Relaxed structures from a DFT study of an N dangling bond (backed by three Si) near the interface of Si3N4 on Si(111)

They can include metastable forms and reference structures, such as a clean host or a free molecule. Learned potentials proposed many of the starting structures, and made any amorphous part.

A reaction's end (H27N83Si172), relaxed in r2SCAN:
282
Lattice="11.5491 0 0 0 13.3358 0 -0.9832 0.6514 26.3475" pbc="T T T"
Si 1.61 3.384 0.496
Si 7.429 6.507 0.455
Si 11.142 6.687 0.484
Si 3.624 6.932 0.571
Si 11.218 0.305 0.742
Si 5.277 3.6 0.706
Si 1.787 10.186 0.655
Si 5.692 10.21 0.713
Si 3.493 0.184 0.775
Si 9.321 10.236 0.924
Si 9.346 3.384 0.997
Si 7.49 0.184 1.151
Si 1.648 5.689 1.177
Si 11.319 9.004 1.266
Si 7.476 8.854 1.387
Si 5.445 5.762 1.53
Si 3.686 9.106 1.457
Si 1.574 12.396 1.498
Si 5.466 12.406 1.55
Si 3.486 2.383 1.573
Si 7.26 2.479 1.606
Si 9.321 5.664 1.598
Si 11.323 2.409 1.722
Si 9.429 12.416 1.808
Si 1.673 5.695 3.663
Si 11.325 9.02 3.72
Si 7.449 8.985 3.791
Si 3.636 9.061 3.815
Si 3.556 2.393 3.916
Si 7.385 2.424 3.943
Si 9.351 5.716 3.934
Si 5.513 5.752 3.891
Si 1.63 12.4 3.868
Si 5.485 12.414 3.889
Si 11.304 2.386 4.029
Si 9.424 12.393 4.086
Si 1.693 7.909 4.534
Si 3.566 4.624 4.634
Si 9.398 7.954 4.62
Si 3.571 11.277 4.614
Si 7.419 11.251 4.603
Si 1.669 1.261 4.748
Si 5.484 1.292 4.711
Si 7.416 4.629 4.717
Si 11.318 4.634 4.652
Si 5.523 7.96 4.676
Si 11.331 11.214 4.689
Si 9.328 1.308 4.75
Si 1.693 7.913 6.928
Si -0.256 4.613 7.017
Si 3.587 4.605 7.021
Si 9.378 7.945 6.983
Si 5.514 7.96 7.027
Si -0.234 11.274 7.027
Si 3.591 11.281 6.955
Si 7.41 11.281 6.975
Si 1.677 1.276 7.092
Si 5.511 1.293 7.06
Si 9.336 1.287 7.097
Si 7.441 4.621 7.058
Si 1.69 10.147 7.716
Si 9.35 10.179 7.711
Si 1.652 3.515 7.85
Si -0.236 6.831 7.757
Si 3.602 6.813 7.8
Si 7.434 6.846 7.791
Si 5.495 10.19 7.798
Si -0.265 13.517 7.843
Si 3.609 13.475 7.802
Si 5.529 3.516 7.863
Si 9.358 3.502 7.864
Si 7.403 13.492 7.867
Si 1.69 10.182 10.037
Si 9.348 10.182 10.032
Si -0.233 6.82 10.104
Si 7.415 6.833 10.139
Si 3.63 13.467 10.134
Si 1.644 3.522 10.226
Si 5.567 3.514 10.248
Si 9.345 3.479 10.24
Si 3.625 6.788 10.168
Si 5.493 10.193 10.16
Si -0.258 13.553 10.213
Si 7.398 13.486 10.26
Si -0.253 9.081 10.706
Si 3.608 2.363 10.833
Si 3.558 9.027 10.833
Si 7.441 9.069 10.834
Si 9.354 5.74 10.866
Si 1.69 12.398 10.874
Si 9.369 12.368 10.883
Si 1.681 5.757 11.009
Si -0.281 2.445 11.119
Si 5.547 5.727 11.108
Si 5.471 12.364 11.116
Si 7.443 2.351 11.165
Si -0.278 9.087 12.99
Si 3.602 2.357 13.129
Si 3.477 9.052 13.144
Si 7.391 9.088 13.15
Si 9.35 5.808 13.183
Si 9.378 12.349 13.205
Si 1.669 12.458 13.209
Si 1.773 5.81 13.397
Si 7.466 2.309 13.643
Si -0.299 2.578 13.554
Si 5.591 5.739 13.553
Si 5.401 12.324 13.556
Si 9.358 8.053 13.852
Si -0.202 11.258 13.882
Si 1.661 1.371 14.028
Si 5.431 8.094 14
Si 7.449 11.25 14.024
Si 3.639 4.485 14.089
Si 1.528 8.069 14.063
Si -0.258 5.044 14.198
Si 3.387 11.13 14.166
Si 9.535 1.071 14.292
Si 5.313 1.218 14.336
Si 7.63 4.659 14.335
H 7.637 11.04 15.493
N 9.671 8.236 15.567
N 5.382 8.7 15.623
N 0.147 11.229 15.622
N 1.949 1.459 15.738
N 3.528 3.886 15.694
H 7.105 2.157 15.797
N -0.552 5.886 15.81
N 1.036 8.442 15.783
N 2.999 10.466 15.807
H 9.356 9.127 15.942
N 9.851 13.592 15.853
N 8.089 4.809 16.029
N 4.774 1.239 16.068
H 6.135 8.357 16.217
Si 3.336 2.248 16.314
Si -0.432 7.636 16.29
Si 1.33 10.116 16.314
H 1.531 0.78 16.38
Si 9.715 5.02 16.631
Si 4.298 9.582 16.621
H -0.294 3.19 16.663
Si -0.582 12.404 16.656
N 7.156 2.258 16.811
N 10.283 3.402 16.856
Si 8.769 13.368 17.192
Si 7.106 3.95 17.266
Si 4.026 4.401 17.281
N 7.047 13.02 17.255
Si 5.944 1.158 17.371
N 5.632 4.626 17.512
H 3.209 7.644 17.498
H 8.187 7.891 17.513
H 3.519 12.45 17.573
H 1.991 5.415 17.694
N 5.217 10.58 17.667
N 9.674 11.912 17.662
N 0.652 13.064 17.727
N 3.64 8.52 17.784
N 3.256 2.877 17.894
N 10.832 8.191 18.003
N 1.004 10.41 18.016
Si 6.613 11.513 18.022
N 2.934 5.529 18.05
N 9.56 5.827 18.144
H 0.313 0.565 18.196
Si 9.654 2.721 18.287
N 9.392 1.047 18.43
Si 9.27 7.455 18.385
N 7.848 10.369 18.521
N 3.223 12.177 18.506
N 8.182 3.621 18.646
Si 1.559 11.945 18.705
H 10.012 5.371 18.926
N 5.136 1.437 19.014
Si 0.097 9.342 19.023
Si 9.248 11.211 19.132
H 0.161 3.522 19.17
Si 4.456 11.168 19.17
N 6.11 8.121 19.349
Si 4.422 8.388 19.289
N -0.588 2.896 19.439
H 7.341 1.067 19.543
Si 3.762 2.55 19.454
N 5.892 12.075 19.469
Si 7.322 9.264 19.661
Si 3.097 5.568 19.761
Si 8.702 0.665 19.94
H 1.641 1.717 19.912
H -0.517 6.913 19.951
N 8.444 7.803 19.973
N 10.352 10.146 19.997
N 3.72 7.126 20.146
Si 7.806 4.188 20.182
Si 5.585 13.586 20.166
N 4.077 4.149 20.278
N 6.613 5.417 20.288
N 1.196 8.986 20.341
N 4.126 9.825 20.257
N 8.605 12.326 20.315
N 1.507 11.963 20.439
N 2.439 1.97 20.491
H 10.564 6.819 20.516
Si 6.81 7.022 20.453
N 1.571 6.074 20.587
Si 2.217 7.677 20.841
H 9.038 7.924 20.797
N 9.305 4.53 20.948
Si 10.384 3.148 21.016
N 9.178 1.81 21.156
N 6.794 3.245 21.241
Si 5.518 4.408 21.224
N 7.192 9.937 21.206
N 4.376 12.945 21.261
Si 1.37 10.48 21.364
N 6.563 0.663 21.564
Si 2.769 12.512 21.615
Si 7.756 11.538 21.711
N 0.371 3.879 21.813
Si 10.228 10.073 21.775
Si 7.615 1.955 21.973
Si 0.724 5.535 21.966
Si 3.775 9.659 22.03
N 6.522 7.355 22.134
Si 2.055 1.962 22.206
N 2.742 10.938 22.337
N 2.743 8.266 22.379
Si 9.439 5.02 22.549
Si 6.598 8.975 22.538
N 0.16 10.414 22.513
N -0.786 6.137 22.623
N 9.133 11.133 22.59
Si 5.495 13.133 22.567
N 9.631 8.658 22.75
N 2.424 13.675 22.762
N 5.19 4.986 22.869
N 6.554 11.898 23.009
H 2.696 5.537 23.1
N 5.084 9.565 23.063
N 0.582 1.88 23.203
N 3.321 2.693 23.249
N 8.066 5.519 23.326
N 1.761 5.884 23.318
N 9.939 3.574 23.397
Si 6.46 6.115 23.385
Si 0.085 3.484 23.506
N 7.807 1.887 23.67
Si 10.508 7.456 23.681
Si 2.006 7.555 23.788
Si 8.918 9.888 23.78
Si 3.294 1.071 24.022
Si 4.385 3.851 24
N 4.959 13.901 24.009
N 7.296 9.522 24.072
Si 5.963 10.659 24.07
N 0.448 8.201 24.15
Si 0.207 9.94 24.177
Si 6.35 1.52 24.56
Si 9.112 2.648 24.593
Si 0.58 1.678 24.909
N 5.601 2.984 24.866
N 10.181 10.147 24.898
Si 8.352 5.706 25.013
H 3.937 8.005 24.985
H 2.029 11.212 24.965
N 0.626 3.466 25.17
H 6.287 3.658 25.202
N 6.728 6.451 25.153
N 9.678 6.882 25.151
N 2.992 7.69 25.182
H 4.956 12.257 25.216
H 3.318 5.534 25.325
N 1.135 10.844 25.264
H 10.131 11.078 25.295
N 2.165 0.977 25.385
N 10.339 1.448 25.361
N 3.867 4.685 25.393
N 5.076 11.255 25.378
N 8.54 4.032 25.593
H 7.667 13.325 25.603
H 8.149 11.28 25.834
N 7.067 0.762 25.864

A reaction's end (H27N83Si172), relaxed in r2SCAN:
282
Lattice="11.5491 0 0 0 13.3358 0 -0.9832 0.6514 26.3475" pbc="T T T"
Si 1.61 3.384 0.496
Si 7.428 6.508 0.454
Si 11.141 6.687 0.484
Si 3.623 6.933 0.571
Si 11.218 0.305 0.741
Si 5.276 3.601 0.706
Si 1.786 10.187 0.654
Si 5.691 10.21 0.713
Si 3.492 0.185 0.774
Si 9.321 10.236 0.924
Si 9.345 3.384 0.997
Si 7.489 0.185 1.15
Si 1.647 5.69 1.177
Si 11.319 9.003 1.266
Si 7.475 8.854 1.387
Si 5.444 5.762 1.53
Si 3.685 9.106 1.457
Si 1.573 12.396 1.498
Si 5.465 12.406 1.549
Si 3.486 2.383 1.573
Si 7.259 2.479 1.606
Si 9.32 5.664 1.597
Si 11.322 2.409 1.722
Si 9.428 12.416 1.807
Si 1.673 5.695 3.663
Si 11.325 9.02 3.719
Si 7.449 8.985 3.79
Si 3.636 9.061 3.815
Si 3.556 2.393 3.916
Si 7.385 2.424 3.943
Si 9.351 5.716 3.933
Si 5.512 5.752 3.891
Si 1.63 12.4 3.867
Si 5.484 12.414 3.889
Si 11.304 2.386 4.028
Si 9.424 12.393 4.085
Si 1.692 7.909 4.533
Si 3.565 4.624 4.634
Si 9.398 7.954 4.62
Si 3.571 11.277 4.613
Si 7.419 11.251 4.602
Si 1.669 1.261 4.748
Si 5.483 1.292 4.711
Si 9.328 1.308 4.749
Si 7.416 4.629 4.717
Si 11.318 4.634 4.652
Si 5.523 7.96 4.675
Si 11.331 11.214 4.689
Si 1.693 7.913 6.927
Si -0.256 4.614 7.017
Si 3.587 4.605 7.02
Si 9.378 7.945 6.983
Si 5.514 7.96 7.027
Si -0.234 11.274 7.026
Si 3.59 11.281 6.955
Si 7.41 11.281 6.975
Si 1.677 1.276 7.092
Si 5.511 1.293 7.059
Si 9.335 1.287 7.096
Si 7.441 4.621 7.058
Si 1.689 10.147 7.716
Si 9.349 10.179 7.711
Si 1.652 3.515 7.849
Si -0.237 6.831 7.756
Si 3.602 6.814 7.8
Si 7.434 6.846 7.791
Si 5.495 10.19 7.798
Si -0.266 13.517 7.842
Si 3.608 13.475 7.802
Si 5.528 3.516 7.862
Si 9.357 3.502 7.864
Si 7.403 13.492 7.866
Si 1.69 10.182 10.037
Si 9.348 10.182 10.032
Si -0.233 6.82 10.103
Si 7.414 6.833 10.138
Si 3.63 13.467 10.134
Si 1.643 3.522 10.225
Si 5.566 3.514 10.248
Si 9.344 3.48 10.24
Si 3.625 6.788 10.168
Si 5.493 10.193 10.159
Si -0.259 13.553 10.212
Si 7.397 13.487 10.26
Si -0.254 9.081 10.705
Si 3.607 2.363 10.833
Si 3.557 9.027 10.833
Si 7.44 9.069 10.833
Si 9.353 5.74 10.865
Si 1.69 12.398 10.873
Si 9.368 12.369 10.882
Si 1.681 5.758 11.008
Si -0.282 2.445 11.118
Si 5.546 5.727 11.107
Si 5.471 12.365 11.115
Si 7.443 2.351 11.164
Si -0.279 9.087 12.99
Si 3.602 2.357 13.128
Si 3.476 9.053 13.144
Si 7.39 9.089 13.149
Si 9.348 5.808 13.182
Si 9.378 12.349 13.204
Si 1.668 12.458 13.209
Si 1.773 5.811 13.397
Si 7.465 2.309 13.642
Si -0.3 2.578 13.553
Si 5.59 5.739 13.552
Si 5.401 12.324 13.556
Si 9.357 8.054 13.852
Si -0.202 11.258 13.881
Si 1.661 1.371 14.027
Si 5.43 8.094 13.999
Si 7.449 11.25 14.023
Si 3.638 4.486 14.088
Si 1.528 8.07 14.062
Si -0.259 5.045 14.197
Si 3.386 11.131 14.166
Si 9.534 1.071 14.291
Si 5.312 1.219 14.335
Si 7.629 4.659 14.334
H 7.638 11.043 15.493
N 9.67 8.236 15.567
N 5.38 8.698 15.623
N 0.146 11.23 15.622
N 1.948 1.459 15.737
N 3.527 3.886 15.694
H 7.104 2.158 15.797
N -0.553 5.887 15.809
N 1.035 8.443 15.782
N 2.999 10.466 15.806
H 9.353 9.126 15.943
N 9.85 13.592 15.853
N 8.087 4.809 16.028
N 4.773 1.239 16.068
H 6.13 8.35 16.218
Si 3.335 2.248 16.314
Si -0.433 7.637 16.289
Si 1.329 10.116 16.314
H 1.53 0.781 16.38
Si 9.713 5.021 16.629
Si 4.296 9.581 16.621
H -0.296 3.191 16.662
Si -0.582 12.405 16.655
N 7.154 2.259 16.81
N 10.281 3.403 16.855
Si 8.768 13.369 17.192
Si 7.105 3.951 17.265
Si 4.025 4.401 17.281
N 7.046 13.021 17.255
Si 5.943 1.159 17.37
N 5.631 4.628 17.512
H 3.208 7.644 17.499
H 8.185 7.892 17.513
H 3.518 12.451 17.573
H 1.99 5.414 17.694
N 5.217 10.581 17.667
N 9.673 11.913 17.662
N 0.651 13.064 17.726
N 3.639 8.521 17.784
N 3.254 2.877 17.894
N 10.831 8.192 18.003
N 1.003 10.411 18.016
Si 6.612 11.513 18.021
N 2.933 5.53 18.05
N 9.557 5.828 18.142
H 0.311 0.565 18.196
Si 9.652 2.723 18.286
N 9.391 1.048 18.429
Si 9.269 7.457 18.384
N 7.848 10.37 18.52
N 3.223 12.177 18.505
N 8.181 3.622 18.646
Si 1.558 11.946 18.705
H 10.009 5.371 18.923
N 5.135 1.437 19.013
Si 0.097 9.343 19.022
Si 9.248 11.212 19.132
H 0.158 3.527 19.168
Si 4.455 11.169 19.169
N 6.109 8.122 19.349
Si 4.421 8.389 19.289
N -0.589 2.899 19.437
H 7.341 1.069 19.543
Si 3.761 2.551 19.453
N 5.891 12.075 19.469
Si 7.322 9.264 19.661
Si 3.096 5.569 19.761
Si 8.701 0.666 19.939
H 1.637 1.726 19.911
H -0.514 6.912 19.948
N 8.443 7.804 19.973
N 10.351 10.147 19.997
N 3.719 7.126 20.146
Si 7.805 4.189 20.181
Si 5.584 13.586 20.166
N 4.076 4.149 20.277
N 6.612 5.418 20.287
N 1.195 8.987 20.341
N 4.125 9.826 20.256
N 8.605 12.327 20.314
N 1.506 11.963 20.438
N 2.437 1.97 20.491
H 10.565 6.814 20.51
Si 6.809 7.023 20.453
N 1.571 6.075 20.587
Si 2.216 7.677 20.841
H 9.037 7.925 20.797
N 9.303 4.532 20.947
Si 10.384 3.15 21.014
N 9.177 1.811 21.155
N 6.793 3.246 21.24
Si 5.517 4.408 21.224
N 7.191 9.938 21.206
N 4.376 12.946 21.261
Si 1.37 10.48 21.363
N 6.563 0.663 21.564
Si 2.768 12.512 21.614
Si 7.756 11.539 21.711
N 0.369 3.88 21.812
Si 10.227 10.074 21.775
Si 7.615 1.956 21.972
Si 0.723 5.536 21.965
Si 3.775 9.659 22.03
N 6.521 7.356 22.134
Si 2.055 1.962 22.206
N 2.742 10.939 22.337
N 2.742 8.266 22.379
Si 9.438 5.02 22.549
Si 6.598 8.976 22.538
N 0.16 10.414 22.512
N -0.787 6.138 22.623
N 9.133 11.134 22.59
Si 5.495 13.134 22.567
N 9.63 8.659 22.75
N 2.424 13.676 22.762
N 5.189 4.987 22.869
N 6.553 11.899 23.008
H 2.695 5.537 23.099
N 5.083 9.566 23.063
N 0.581 1.881 23.203
N 3.321 2.693 23.248
N 8.065 5.519 23.325
N 1.76 5.885 23.317
N 9.938 3.575 23.398
Si 6.459 6.116 23.385
Si 0.084 3.485 23.505
N 7.806 1.888 23.669
Si 10.506 7.457 23.68
Si 2.005 7.555 23.788
Si 8.917 9.889 23.779
Si 3.294 1.071 24.022
Si 4.385 3.852 24
N 4.959 13.902 24.008
N 0.447 8.202 24.15
N 7.295 9.523 24.072
Si 5.962 10.659 24.07
Si 0.206 9.94 24.176
Si 6.349 1.522 24.559
Si 9.112 2.648 24.592
Si 0.58 1.679 24.909
N 5.6 2.985 24.866
N 10.18 10.148 24.898
Si 8.351 5.706 25.012
H 3.937 8.004 24.985
H 2.029 11.213 24.965
N 0.625 3.466 25.17
H 6.286 3.66 25.203
N 6.727 6.452 25.153
N 9.677 6.882 25.151
N 2.991 7.691 25.182
H 4.954 12.258 25.215
H 3.318 5.534 25.325
N 1.134 10.844 25.264
H 10.13 11.078 25.295
N 2.164 0.977 25.384
N 10.338 1.449 25.36
N 3.866 4.686 25.393
N 5.075 11.256 25.378
N 8.539 4.032 25.593
H 7.662 13.324 25.602
H 8.15 11.277 25.834
N 7.066 0.763 25.864

A reaction's end (H27N83Si172), relaxed in HSE06:
282
Lattice="11.5491 0 0 0 13.3358 0 -0.9832 0.6514 26.3475" pbc="T T T"
Si 1.614 3.383 0.497
Si 7.438 6.5 0.455
Si 11.146 6.685 0.481
Si 3.622 6.925 0.57
Si 1.783 10.182 0.649
Si 11.224 0.306 0.735
Si 5.286 3.597 0.704
Si 5.696 10.205 0.71
Si 3.495 0.183 0.773
Si 9.323 10.232 0.926
Si 9.354 3.381 0.992
Si 7.492 0.184 1.15
Si 1.649 5.686 1.185
Si 11.319 8.999 1.265
Si 7.479 8.846 1.389
Si 5.449 5.758 1.528
Si 3.687 9.104 1.45
Si 1.576 12.393 1.493
Si 5.47 12.402 1.549
Si 3.491 2.381 1.569
Si 7.267 2.478 1.604
Si 9.329 5.659 1.596
Si 11.33 2.406 1.72
Si 9.433 12.417 1.802
Si 1.674 5.693 3.666
Si 11.327 9.018 3.717
Si 7.45 8.982 3.79
Si 3.637 9.059 3.81
Si 3.558 2.392 3.913
Si 7.389 2.423 3.942
Si 9.353 5.713 3.933
Si 5.515 5.75 3.889
Si 1.631 12.399 3.864
Si 5.486 12.411 3.888
Si 11.307 2.384 4.027
Si 9.427 12.392 4.081
Si 1.694 7.908 4.534
Si 3.568 4.623 4.634
Si 9.4 7.952 4.619
Si 7.422 11.249 4.598
Si 3.571 11.275 4.611
Si 1.672 1.26 4.745
Si 5.486 1.29 4.708
Si 9.33 1.306 4.748
Si 7.418 4.627 4.716
Si 11.32 4.632 4.653
Si 5.523 7.958 4.674
Si 11.333 11.212 4.686
Si 1.693 7.913 6.928
Si -0.255 4.611 7.018
Si 3.587 4.603 7.02
Si 9.379 7.944 6.982
Si 5.513 7.959 7.026
Si -0.234 11.274 7.024
Si 3.59 11.28 6.953
Si 7.411 11.279 6.971
Si 1.677 1.276 7.09
Si 5.511 1.292 7.057
Si 9.336 1.285 7.095
Si 7.442 4.619 7.058
Si 1.689 10.146 7.716
Si 9.35 10.178 7.709
Si -0.236 6.829 7.757
Si 3.602 6.812 7.8
Si 7.434 6.845 7.788
Si 5.495 10.189 7.796
Si -0.264 13.516 7.841
Si 3.608 13.474 7.8
Si 1.653 3.514 7.852
Si 5.529 3.515 7.862
Si 9.358 3.5 7.864
Si 7.404 13.49 7.864
Si 1.688 10.182 10.038
Si 9.346 10.182 10.031
Si -0.234 6.819 10.104
Si 7.413 6.832 10.135
Si 3.627 13.468 10.132
Si 1.643 3.521 10.228
Si 5.566 3.512 10.248
Si 9.344 3.478 10.24
Si 3.623 6.786 10.168
Si 5.49 10.192 10.158
Si -0.259 13.555 10.211
Si 7.396 13.484 10.256
Si -0.256 9.08 10.706
Si 3.608 2.363 10.837
Si 3.555 9.026 10.832
Si 7.439 9.069 10.831
Si 9.351 5.739 10.864
Si 1.689 12.398 10.875
Si 9.369 12.37 10.881
Si 1.68 5.757 11.011
Si -0.282 2.444 11.123
Si 5.546 5.727 11.105
Si 5.467 12.365 11.111
Si 7.442 2.348 11.162
Si -0.284 9.087 12.992
Si 3.605 2.363 13.135
Si 3.47 9.051 13.144
Si 7.387 9.09 13.147
Si 9.345 5.806 13.181
Si 9.377 12.35 13.203
Si 1.664 12.46 13.211
Si 1.769 5.81 13.4
Si 5.591 5.741 13.549
Si 5.392 12.328 13.547
Si 7.466 2.304 13.637
Si -0.3 2.577 13.56
Si 9.354 8.051 13.854
Si -0.206 11.259 13.885
Si 1.667 1.375 14.034
Si 5.427 8.098 13.998
Si 7.441 11.256 14.009
Si 3.64 4.49 14.093
Si 1.52 8.07 14.064
Si -0.265 5.044 14.199
Si 3.38 11.127 14.165
Si 9.532 1.067 14.297
Si 5.316 1.222 14.339
Si 7.628 4.65 14.329
H 7.624 11.057 15.479
N 9.662 8.228 15.568
N 5.378 8.708 15.618
N 0.142 11.23 15.622
N 1.966 1.457 15.739
N 3.539 3.89 15.697
H 7.121 2.14 15.807
N -0.561 5.884 15.806
N 1.026 8.442 15.778
N 2.995 10.462 15.804
H 9.35 9.119 15.94
N 9.84 13.585 15.856
N 8.089 4.791 16.019
N 4.789 1.245 16.069
H 6.136 8.373 16.207
Si 3.351 2.252 16.311
Si -0.44 7.633 16.287
Si 1.324 10.114 16.31
H 1.535 0.796 16.387
Si 9.706 5.019 16.63
Si 4.295 9.583 16.622
H -0.288 3.21 16.682
Si -0.589 12.4 16.66
N 7.172 2.244 16.818
N 10.289 3.411 16.873
Si 8.763 13.372 17.201
Si 7.116 3.938 17.265
Si 4.039 4.396 17.288
N 7.043 13.019 17.269
Si 5.949 1.157 17.378
N 5.644 4.61 17.513
H 3.223 7.639 17.505
H 8.183 7.93 17.517
H 3.515 12.438 17.576
H 2.013 5.425 17.693
N 5.215 10.578 17.676
N 9.666 11.916 17.669
N 0.646 13.059 17.727
N 3.648 8.519 17.784
N 3.269 2.879 17.894
N 10.831 8.191 18.001
N 0.997 10.409 18.012
Si 6.61 11.513 18.034
N 2.953 5.531 18.054
N 9.536 5.84 18.131
H 0.298 0.549 18.206
Si 9.656 2.722 18.298
N 9.393 1.047 18.437
Si 9.265 7.47 18.379
N 7.846 10.372 18.526
N 3.218 12.167 18.506
N 8.188 3.624 18.648
Si 1.554 11.94 18.704
H 9.951 5.371 18.924
N 5.137 1.436 19.016
Si 0.093 9.344 19.022
Si 9.242 11.215 19.138
H 0.146 3.531 19.183
Si 4.45 11.166 19.175
Si 4.425 8.395 19.291
N 6.111 8.121 19.36
H 7.335 1.081 19.541
Si 3.773 2.559 19.456
N -0.59 2.892 19.451
N 5.886 12.071 19.478
Si 7.324 9.263 19.664
Si 3.106 5.574 19.764
Si 8.692 0.668 19.943
H 1.643 1.766 19.92
H -0.511 6.888 19.922
N 8.444 7.807 19.973
N 10.349 10.148 19.996
N 3.719 7.135 20.148
Si 7.808 4.182 20.185
Si 5.582 13.584 20.168
N 4.087 4.157 20.279
N 6.622 5.418 20.299
N 1.192 8.988 20.338
N 4.12 9.825 20.26
N 8.598 12.328 20.318
N 1.508 11.959 20.437
N 2.449 1.985 20.497
H 10.564 6.781 20.481
Si 6.816 7.024 20.461
N 1.581 6.078 20.589
Si 2.217 7.683 20.841
H 9.04 7.93 20.794
N 9.303 4.529 20.949
Si 10.38 3.148 21.025
N 9.174 1.812 21.158
N 6.792 3.243 21.239
Si 5.525 4.412 21.229
N 7.193 9.935 21.206
N 4.375 12.948 21.262
Si 1.367 10.476 21.361
N 6.566 0.66 21.562
Si 2.767 12.513 21.612
Si 7.75 11.536 21.709
N 0.361 3.889 21.811
Si 10.224 10.074 21.773
Si 7.615 1.956 21.974
Si 0.718 5.543 21.959
Si 3.769 9.66 22.029
N 6.529 7.354 22.14
Si 2.071 1.968 22.211
N 2.738 10.941 22.333
N 2.729 8.274 22.381
Si 9.445 5.019 22.549
Si 6.597 8.977 22.535
N 0.155 10.413 22.511
N -0.79 6.144 22.617
N 9.129 11.133 22.587
Si 5.495 13.135 22.565
N 9.628 8.662 22.748
N 2.433 13.682 22.76
N 5.204 4.982 22.876
N 6.549 11.895 23.001
H 2.681 5.532 23.109
N 5.081 9.564 23.057
N 0.6 1.896 23.203
N 3.332 2.694 23.258
N 8.076 5.519 23.33
N 1.749 5.887 23.314
N 9.943 3.569 23.389
Si 6.472 6.112 23.389
Si 0.09 3.494 23.503
N 7.808 1.889 23.671
Si 10.5 7.458 23.68
Si 1.993 7.553 23.786
Si 8.912 9.89 23.774
Si 3.301 1.076 24.024
Si 4.401 3.85 24.007
N 4.964 13.9 24.008
N 0.439 8.201 24.148
N 7.29 9.525 24.066
Si 5.959 10.658 24.063
Si 0.19 9.935 24.173
Si 6.355 1.517 24.562
Si 9.121 2.648 24.591
Si 0.591 1.694 24.909
N 5.604 2.976 24.88
N 10.168 10.138 24.9
Si 8.362 5.703 25.015
H 3.912 8.024 24.981
H 1.998 11.224 24.952
N 0.626 3.475 25.17
H 6.29 3.648 25.218
N 6.742 6.45 25.155
N 9.683 6.879 25.154
N 2.981 7.674 25.181
H 4.959 12.251 25.215
H 3.382 5.566 25.324
N 1.118 10.836 25.262
H 10.12 11.062 25.307
N 2.168 0.983 25.385
N 10.35 1.457 25.358
N 3.889 4.693 25.396
N 5.082 11.251 25.379
N 8.552 4.03 25.592
H 7.66 13.315 25.609
H 8.152 11.267 25.836
N 7.07 0.758 25.866
